Task: estimate the PET-OMat-S (machine-learned potential) result for N8SiZr5 [R-3m] (remark: without LO-TO splitting).
Answer: highest zone-center phonon frequency 781 cm⁻¹

Q: What does r²SCAN give for GaIn3SeTe3 [Immm]?
A: The formation energy is -0.37 eV per atom.